Computed values

Q: What does r2SCAN meta-GGA give for FeRh7 (space group Fm-3m)?
A: The bulk modulus is 265 GPa.

Task: estimate the r2SCAN meta-GGA result for Sc₃CdN (space group Pm3̄m).
Answer: bulk modulus 111 GPa

Measurements on YVO4 (I41/amd) find a bulk modulus of 138 GPa.
Task: estimate the r2SCAN meta-GGA result for zircon-type YVO₄.
Answer: bulk modulus 139 GPa

Q: What does r2SCAN meta-GGA give for SrZn(CO₃)₂ (space group R3̄)?
A: The bulk modulus is 96 GPa.

Q: What does r2SCAN meta-GGA give for Sr₂CuNiN₂ (space group P2₁/m)?
A: The bulk modulus is 74 GPa.

Task: estimate the r2SCAN meta-GGA result for τ-boride Co₂₁Al₂B₆.
Answer: bulk modulus 236 GPa

Task: estimate the r2SCAN meta-GGA result for FeNiP (space group P6̄2m).
Answer: bulk modulus 170 GPa

Q: What does r2SCAN+rVV10 give for CuBS2 (space group I-42d)?
A: The bulk modulus is 127 GPa.